Computed values

* Cd₂MgSeTe₂ [#156]: HSE12 calculated Eg (direct) 1.661 eV
* Ba₂C₂Te [#12]: HISS calculated Eg (direct) 2.982 eV, directionally averaged hole effective mass (harmonic mean) 0.703 m0, G_Hill 12.07 GPa, VRH-averaged elastic modulus E 32.56 GPa, VRH Poisson's ratio 0.348, polycrystalline longitudinal elastic wave velocity vl 3.374 km s⁻¹
* AlGa₃InSb₅ [#160], (0001) biaxial strain, ε = +2%: DFT (r2SCAN) (remark: doubtful: the gap is so narrow that the bands may be crossed or inverted) calculated Eg (direct) 0.109 eV
* Al₆As₅P [#115]: DFT (PBEsol) calculated Eg (direct) 1.318 eV
* HgSeTe₃Zn₃ [#25], under +1.12% shear between [100] and [010]: HISS+SOC calculated Eg (direct) 1.408 eV, strain-induced change in total energy 0.178 meV atom⁻¹, shear stress 0.179 GPa
* MgIn2GeN4 [I-42m]: hybrid DFT (HSE06) calculated Eg (direct) 1.989 eV, directionally averaged hole effective mass (harmonic mean) 0.401 m0, G_Hill 73.02 GPa, VRH-averaged elastic modulus E 189.0 GPa, elastic constant C11 218.3 GPa, elastic constant C12 115.0 GPa
* CsNa₃P₂Rb₂ [#166], fixed CsRb₂Na₃As₂ cell: PBEsol+D3(BJ) calculated Eg (direct) 0.434 eV
* O₈Sc₄Sn [#12], fixed Sc₄GeO₈ cell: optB86b-vdW calculated Eg (direct) 4.162 eV
* Al₄GaInN₃P₃ [#8], +3% strain applied along the [100] axis: r2SCAN0+SOC calculated Eg (direct) 1.857 eV, strain-induced change in total energy 7.884 meV atom⁻¹, applied uniaxial stress (σ > 0 for tension) 5.439 GPa
* Be₃S₃SeZn [#156]: hybrid DFT (HSE06) calculated Eg (direct) 4.577 eV
* BaO₉Sr₂Ti₃ [#123], fixed BaSr₂Hf₃O₉ cell: hybrid DFT (HSE06) calculated Eg (direct) 3.188 eV
* As₃Ga₂In₄P₃ [#156], under 1 GPa: hybrid DFT (HSE06) calculated Eg (direct) 0.845 eV
* Al₃As₂GaPSb [#6], (001) biaxial strain, ε = -0.5%: M11 calculated Eg (direct) 4.994 eV
* Cs₂LiNaSe₄Zn₂ [#21]: WC calculated Eg (direct) 1.685 eV
* LaSbO4 [I41/a]: MGGAC calculated Eg (direct) 3.864 eV
* yttrium fluorosulfide (YSF) [#129]: hybrid DFT (HSE06) calculated Eg (direct) 3.207 eV
* GaNbPt [#216], -1% strain applied along the [001] axis: hybrid DFT (HSE06) calculated Eg (direct) 1.024 eV
* Tl2PdHgCl6 [C2/m], +1.5% shear strain between [001] and [010]: hybrid DFT (HSE06) calculated Eg (direct) 2.944 eV
* Cs₃FI₂ [#164]: hybrid DFT (HSE06) calculated Eg (direct) 4.773 eV
* AlKSeTe [#24], +3.6% strain applied along the [010] axis: DD-r2SCANH calculated Eg (direct) 3.966 eV
* BeZn2Te3 [P3m1], at 1.5 GPa: HSEsol calculated Eg (direct) 2.860 eV
* SeTeZn₂ [#160], (0001) biaxial strain, ε = +2%: DFT (r2SCAN) calculated Eg (direct) 1.027 eV [expt.: unstrained ZnSe0.5Te0.5 (alloy, F-43m): band gap 2.3 eV]
* Cd₂S₃Se₂Zn₃ [#160]: MS0 calculated Eg (direct) 1.203 eV
* zincblende magnesium selenide, (110) biaxial strain, ε = -2.25%: hybrid DFT (HSE06) calculated Eg (direct) 3.610 eV [expt.: unstrained MgSe (zincblende, F-43m): band gap 4.0 eV]
* SrZrSi2O7 [C2], +2% biaxial strain in the (001) plane: HSEsol calculated Eg (direct) 6.195 eV
* Br₆CuHfLi [#146]: mBEEF calculated Eg (direct) 2.224 eV
* HfTiSi2S8 [I-4m2]: r2SCAN+D3(BJ)-ATM calculated Eg (direct) 1.272 eV
* Br₅CsLi₃Rb [#8]: hybrid DFT (HSE06) calculated Eg (direct) 5.548 eV
* TlInSeBr6 [I-4]: evGW0@PBEsol calculated Eg (direct) 3.143 eV
* Al₂GaN₄Sc [#160], +2.25% (0001) biaxial strain, out-of-plane dimension fixed: SOGGA calculated Eg (direct) 2.442 eV
* O₆P₂Pb [#12]: HSEsol calculated Eg (direct) 5.859 eV, directionally averaged hole effective mass (harmonic mean) 1.837 m0
* CaMoS₄ [#88]: DFT (LDA) calculated Eg (direct) 0.335 eV